DFT results

rhombohedral aluminum zirconium carbide (Al₄Zr₂C₅) (R3̄m), In_{Al} (site 2 of 2), 25% In doping by PBEsol → density of states within about 0.4 eV of the Fermi level 0.159 states/eV per atom
hexagonal strontium palladium silicide (SrPd₆Si₄) (P6̄m2), Ag_{Pd} (12-fold site), 1/18 substitution by r2SCAN → density of states within about 0.4 eV of the Fermi level 0.370 states/eV per atom